Within DD-PBE0 on HSE06 geometries, Cu on Zn's site next to a vacancy of Zn in wurtzite ZnO in P63mc (charge -1, spin 1, about Cs symmetry, nucleus: Cu with 4 O at 1.82 to 1.93 Å, part of the defect and with the most spin) (remark: not checked against measurements; rough, as it's sensitive to the k-mesh) is found to have a CQ(⁶³Cu) of 65.2 MHz.